* α-Al2O3, rhodium substitutional on aluminum (RhAl), neutral, 1e20 defects/cm³: r2SCAN + T-matrix and Boltzmann transport (remark: this method missed its lab check) mean phonon-defect scattering rate from the force-constant change alone (2 THz) 0.19 ns⁻¹, mean phonon-defect scattering rate from the force-constant change alone (3 THz) 1.0 ns⁻¹, mean phonon-defect scattering rate from the force-constant change alone (4 THz) 3.2 ns⁻¹, mean phonon-defect scattering rate from the force-constant change alone (6 THz) 16 ns⁻¹, mean phonon-defect scattering rate from the force-constant change alone (8 THz) 32 ns⁻¹, mean phonon-defect scattering rate from the force-constant change alone (12 THz) 75 ns⁻¹
* a-InGaZnO (In:Ga:Zn = 1:2:1), O atom (bonded to 1 In and 2 Ga; 3.36 Å from the defect) at interstitial H (charge -1; as H on metal; nearest metals Zn at 1.6 Å, In at 1.9 Å, Ga at 2.8 Å, In at 2.9 Å and In at 2.9 Å): r²SCAN (remark: such values missed their lab check; a learned potential made the glass; usually not the lowest form at this charge) quadrupole coupling C_Q of ¹⁷O 5.24 MHz, field-gradient asymmetry η 0.55
* HfO2 [Pca2_1], nitrogen substitutional on oxygen (NO), charge +2, spin 1/2, on the O site with 3 Hf at a mean 2.10 Å, about C1 symmetry, nucleus: O with 3 Hf at 2.05 to 2.14 Å, 2.54 Å from the atom with the most spin: HSE (remark: the electron may be partly the host's own) principal ¹⁷O hyperfine value (smallest in size) -4.50 MHz, principal ¹⁷O hyperfine value (middle in size) -4.86 MHz, principal ¹⁷O hyperfine value (largest in size) -22.3 MHz, core-polarization part of the isotropic ¹⁷O hyperfine coupling 4.69 MHz
* the aqueous cleavage of the In-O bond of In(OH)2(H2O)-OZn(OH)(H2O)2 (a cluster model of an oxide of In, Ga, Zn or Sn, such as IGZO or ITO) by HCl, 3 further explicit waters, etchant at 1 mol/L, its parts already together, a path on which the metal first binds the new group: ωB97M-V/C-PCM//B3LYP-D4 (remark: this method missed its lab check; includes the metal's uptake of water; the metal may hold too few waters; forms with a further bridge, which can be much lower, were left out) Gibbs energy of the reactant complex relative to the separated reactants (25 °C) -79.0 kJ/mol, Gibbs energy of the first transition state relative to the separated reactants (In-Cl forms, 25 °C) -59.6 kJ/mol, Gibbs energy of the first intermediate relative to the separated reactants (with the bond whole and a new group other than water on the metal, 25 °C) -96.1 kJ/mol, Gibbs energy of the second transition state relative to the separated reactants (H transfer, 25 °C) -71.7 kJ/mol, Gibbs energy of the second intermediate relative to the separated reactants (with the bond whole and a new group other than water on the metal, 25 °C) -69.5 kJ/mol, Gibbs energy of the third transition state relative to the separated reactants (In-O breaks, 25 °C) -60.5 kJ/mol
* TiN(111), with a full layer of O in the places of the next N, and H on one O in three, surface Ti atom (bonded to 3 O, and to O of the adsorbate; 0.6 Å above the adsorbate-free surface's top heavy atom) beside adsorbed atomic O, coverage 1.08 per nm²: r2SCAN ΔSCF on r2SCAN+rVV10 geometries (remark: its lab check passed, but had no case like this; an idealized termination; a bond of the surface opens) core-level Ti 2p3/2 binding-energy shift (relative to the substrate's own line) 1.38 eV, initial-state part of the Ti 2p3/2 shift (relative to the substrate's own line) 1.04 eV, final-state (screening) part of the Ti 2p3/2 shift (relative to the substrate's own line) 0.34 eV
* LiF(100), reaction Li* + pyridine(g) → Li(py)* (py = pyridine) at a top Li atom (originally bonded to 5 F), 1.18 nm² cell: ωB97M-V//r2SCAN+rVV10 (remark: not checked against measurements) reaction energy of the ligand's uptake -0.50 eV
* gas-phase dissociative electron attachment e⁻ + W(CO)5(NCMe) → W(CO)5⁻ + MeCN, NCMe: acetonitrile: PBE0-D3(BJ)//ωB97X-D3(BJ) (remark: not checked against measurements) thermochemical threshold energy at 0 K -0.71 eV
* Ru [P6_3/mmc], N–vacancy complex, vacancies in equilibrium, under 1 bar each of NH3 and H2, if no compound forms: PBEsol on rescaled r2SCAN geometries (remark: not checked against measurements) log10 of the solubility in N atoms per host atom (100 °C) -55.8, log10 of the solubility in N atoms per host atom (400 °C) -30.2, log10 of the solubility in N atoms per host atom (800 °C) -18.1
* free-standing (011) slab of monoclinic (P21/c) ZrO2 with 8 cation layers, with 3 × (O replaced by NH) on each face per 38 Å² cell: r2SCAN+rVV10 (remark: not checked against measurements) effective coordination number in cation layer 1 (counted from the surface, mean of both faces) 5.3, effective coordination number in cation layer 2 (counted from the surface, mean of both faces) 6.3, effective coordination number in cation layer 3 (counted from the surface, mean of both faces) 6.7, effective coordination number in cation layer 4 (counted from the surface, mean of both faces) 6.7
* reaction SiCl3I* → SiCl3* + I* on Ru/Si-terminated CsCl-type RuSi(110): harmonic transition-state theory on r2SCAN+rVV10//rev-vdW-DF2 (remark: the same calculation in rev-vdW-DF2 missed its lab check on barriers) log10 of the forward rate constant in s⁻¹ (200 °C) 9.0, log10 of the forward rate constant in s⁻¹ (300 °C) 9.6, log10 of the forward rate constant in s⁻¹ (400 °C) 10.1, log10 of the backward rate constant in s⁻¹ (300 °C, per site at unit coverages) -5.8, log10 of the reaction probability per collision from the gas (300 °C) -0.4
* bare Mo(110), surface Mo atom (bonded to 10 Mo, and to O and C of the adsorbate; level with the adsorbate-free surface's top heavy atom; one of 3 alike) beside intact adsorbed tricarbonyl(2,3-dimethylbutadiene)ruthenium, coverage 0.89 per nm²: r2SCAN ΔSCF on r2SCAN+rVV10 geometries (remark: its lab check passed, but had no case like this; at best metastable, as a reacted form is lower) core-level Mo 3d5/2 binding energy (from the Fermi level, calibrated to one measured line) 227.85 eV, core-level Mo 3d5/2 binding-energy shift (relative to the substrate's own line) -0.04 eV, initial-state part of the Mo 3d5/2 shift (relative to the substrate's own line) 0.05 eV, final-state (screening) part of the Mo 3d5/2 shift (relative to the substrate's own line) -0.09 eV
* amorphous In-Zn oxide (In:Zn = 1:2), O atom (bonded to 4 Zn; 2.91 Å from the defect) at interstitial H (charge +1; as a hydroxyl; nearest metals Zn at 2.5 Å, Zn at 2.6 Å, In at 2.6 Å, In at 2.6 Å and Zn at 2.8 Å): HSE06 on r2SCAN geometries (remark: such values missed their lab check; a learned potential made the glass) quadrupole coupling C_Q of ¹⁷O -1.10 MHz
* HfF4(100) with one added HfF4 unit, reaction Hf* + 4 F* + Hacac(g) → HfF3(acac)(g) + HF(g) at the added Hf atom (originally bonded to 6 F), 1.52 nm² cell: r2SCAN+rVV10 (remark: this method missed its lab check on which materials etch) overall reaction energy per atom removed 1.82 eV
* wet-etch step in which aqueous H3PO4 cleaves the Si-H bond on silicon (modeled as the cluster SiH(SiH3)2-H), 3 further explicit waters, etchant at 1 mol/L, direct path with no adduct: ωB97M-V/C-PCM//B3LYP-D4 (remark: this method missed its lab check) Gibbs energy of the reactant complex relative to the separated reactants (25 °C) 37.5 kJ/mol, Gibbs energy of the transition state relative to the separated reactants (Si-O forms, Si-H breaks and 2 H transfers, 25 °C) 123.8 kJ/mol, Gibbs energy of the product complex relative to the separated reactants (25 °C) -31.9 kJ/mol
* bare Cu(111), ordered monolayer of the carboxylic acid C7H6O2 (R-COOH → RCOO* + ½ H2, R = phenyl), 3.64 molecules per nm², 1 per cell: r2SCAN+rVV10 on rev-vdW-DF2 geometries (remark: not checked against measurements) reaction energy per molecule (from the uncoated surface and the gas, negative if favourable) -1.12 eV, work function of the uncoated surface 4.95 eV
* 4H-SiC [P63mc], Hf on C's site, 4H polytype, hexagonal (h) C site, neutral, Hf relaxed off the site, like an interstitial beside a vacancy, averaged over directions: HSE06 (partly with r2SCAN force constants) + T-matrix and Boltzmann transport (remark: the same calculation in r2SCAN missed its lab check; rough, as it's largely extrapolated to long waves; from a small supercell, whose images affect the defect strongly) lattice thermal conductivity at 300 K (1e21 defects/cm³) 29.8 W/(m K)
* CoAl(110) slab with Al/Co termination and a CN adsorbate layer, 0.91 nm² cell: optB88-vdW//rev-vdW-DF2 (remark: not checked against measurements; may be far too high, as forms that rebuild the surface were set aside) mean formation energy per adsorbate (12.1 per nm², against CH4(g), NH3(g) and H2(g)) 2.86 eV
* c-In2O3, vacancy-vacancy pair (VO–VIn), charge -1, on the In site with 6 O at 2.13 to 2.23 Å, atom: In with 5 O at 2.10 to 2.14 Å, 2.4 Å from the defect: PBEsol ΔSCF on r2SCAN geometries (remark: such values missed their lab check, which had only other elements) core-level In 3d binding-energy shift (relative to the same site in the perfect crystal) 0.33 eV, core-level In 3d binding-energy shift (relative to the mean over In's sites in the perfect crystal) 0.30 eV
* homogeneous gas reaction MoO2Cl2 + BH3 → MoH(O)(BH2O)Cl2 (addition route): PBE0-D3(BJ)//ωB97X-D3(BJ) (remark: not checked against measurements) reaction enthalpy at 298 K -87.1 kJ/mol
* gas-phase ligand exchange between SiF4 and AlCl3 to form SiClF3 and AlCl2F: ωB97M-V//ωB97X-D3(BJ) Eckart tunneling factor at the highest transition state (100 °C) 1, Eckart tunneling factor at the highest transition state (200 °C) 1, Eckart tunneling factor at the highest transition state (300 °C) 1, Eckart tunneling factor at the highest transition state (400 °C) 1
* free pair of neutral boron and bromine atoms, lowest electronic state found, spin-unrestricted: scalar-relativistic ωB97M-V (remark: unlike r2SCAN's) net number of unpaired spins (0.7 Å apart) 0.00
* elementary step cyclo[CCHCH2CHCHCHCH2CH]* + O* -> cyclo[CCCH2CHCHCHCH2CH]* + OH* on the Rh(111) surface: optB88-vdW//rev-vdW-DF2 (remark: not checked against measurements) reaction energy (each species adsorbed separately) 0.19 eV
* SiO2(101) (α-cristobalite, 4.9 single silanols/nm²), band of the antisymmetric Si-O stretch of O bonded to two Si (one mode per cell) at the reacting site after the step O-H* + SiPh(OMe)3 → O-SiPh(OMe)2* + MeOH, 1.6 nm² cell: GGA-PBEsol (remark: such values missed their lab check in r2SCAN+rVV10; the product may have lower forms) harmonic wavenumber 1134 cm-1
* gas-phase electron-impact dissociative ionization e + TaH2F2 → TaHF2⁺ + H + 2e: ωB97M-V//ωB97X-D3(BJ) (remark: not checked against measurements) thermochemical threshold energy at 0 K 11.21 eV
* the gas-phase ion-pair formation e⁻ + CHClBr → CHCl⁺ + Br⁻ + e⁻: PBE0-D3(BJ)//ωB97X-D3(BJ) (remark: not checked against measurements) thermochemical threshold energy at 0 K 8.99 eV
* amorphous HfSiO4, one H2 molecule, at one cell's lowest site, centred 2.73 Å from the nearest atom of the undisturbed glass, closest contact H to O 2.54 Å: rev-vdW-DF2 on r2SCAN+rVV10 geometries (remark: not checked against measurements; a learned potential made the glass) solution energy (from the free gas, negative if bound) -0.19 eV
* otherwise hydrogen-terminated Si(001) 2x1 surface, reaction H2Se(g) → SeH* + H* (dissociative adsorption) at the two atoms of one dimer (bare Si and bare Si), 2.36 nm² cell: r2SCAN+rVV10 (remark: this method missed its lab check on barriers; no saddle was found; the barrier from the intact adsorbed state is unknown) activation barrier (from the start of the path) 0.00 eV
* an isolated pair of neutral Mn and Tc atoms, lowest electronic state found, relative to the separate atoms: scalar-relativistic Hartree-Fock (remark: not checked against measurements) interaction energy (1.2 Å apart) 42.51 eV, interaction energy (1.3 Å apart) 28.37 eV, interaction energy (1.4 Å apart) 20.29 eV, interaction energy (1.5 Å apart) 15.25 eV, interaction energy (1.6 Å apart) 11.54 eV, interaction energy (1.8 Å apart) 6.429 eV
* In-Ga-O in the amorphous phase (In:Ga at. ratio 1:1), O atom (bonded to 2 In and 1 Ga; 3.17 Å from the defect) at interstitial H (charge -1; as H on metal; nearest metals In at 1.7 Å, In at 2.0 Å, Ga at 3.2 Å, Ga at 3.5 Å and In at 3.5 Å): r²SCAN (remark: not checked against measurements; a learned potential made the glass; usually not the lowest form at this charge; includes a lasting rearrangement of the glass; without the cell's charged background, about 0.2 eV higher per unit of positive charge; with the core hole its sign may differ) initial-state O 1s binding-energy shift (relative to its element's mean in the defect-free film) -0.41 eV, initial-state O 1s binding-energy shift (relative to the same atom without the defect) 0.04 eV
* o-phase Hf0.5Zr0.5O2(100) on an amorphous SiO2 layer, O atom (bonded to 1 Si at 1.61 Å and 1 Hf at 2.10 Å with an angle of 128°; 4.9 Å from the defect's centre; 0.7 Å into the amorphous SiO2 from the interface) at an O vacancy (charge 0; 0.4 Å into the orthorhombic Hf0.5Zr0.5O2 from the interface) in a stack: r2SCAN ΔSCF on HSE06 geometries (remark: atoms' shifts narrowly missed their lab check; one small model of the interface; the alloy is an ordered stand-in) core-level O 1s binding-energy shift (relative to the same atom without the defect) 0.04 eV
* initially bare InP(110), after adsorbing 4.1 HBr per nm², removal of one surface atom as InBr(g), 1.47 nm² cell: HSE06//r2SCAN+rVV10 (remark: not checked against measurements; an upper bound) removal energy (at the easiest site found, with any ligands taken from the surface) 3.00 eV
* gas-phase reaction GaH2(NEtMe) → GaH(NEtMe) + H: PBE0-D3(BJ) (remark: not checked against measurements) bond dissociation enthalpy at 298 K 328.0 kJ/mol, reaction entropy at 298 K and 1 bar 111 J/(mol K)